First-principles data

HSE06-D3(BJ)//r2SCAN+rVV10 gives the reaction BH3(g) + H* → BH2* + H2(g) (exchange with a surface group; the two bonds swap partners) at a surface Si atom on strained Si(001)-2x1:H (+1.5% in-plane, negative for compression) (A = 2.44 nm² per surface cell) (remark: not checked against measurements) an E_ads of the unreacted molecule (negative = bound) of -0.93 eV, a reaction energy from separated reactants to separated products of -0.10 eV, a reaction energy ΔE, separated reactants → adsorbed products (before desorption) of -0.11 eV and a ΔE_des of the gaseous product of 0.01 eV.
RPBE//r2SCAN+rVV10 gives the reaction O-Hf(NEtMe)2(OH)* + H2O → O-Hf(NEtMe)(OH)2* + HNEtMe (co-reactant's ligand exchange; following O-H* + Hf(NEtMe)4 → O-Hf(NEtMe)3* + HNEtMe and then O-Hf(NEtMe)3* + H2O → O-Hf(NEtMe)2(OH)* + HNEtMe; the grafted Hf is bonded to one O and one OH of the surface) on α-cristobalite SiO2(101) with single silanols (one OH per surface Si) at 4.9 per nm² (A = 1.63 nm² per surface cell) (remark: not checked against measurements) an E_ads of the unreacted molecule (negative = bound) of -0.44 eV, a reaction energy from separated reactants to separated products of -0.88 eV, a best-site reaction energy including product desorption, from separated reactants to separated products (best of the sites found) of -1.18 eV, a reaction energy ΔE, separated reactants → adsorbed products (before desorption) of -0.33 eV and a ΔE_des of the gaseous product of -0.55 eV.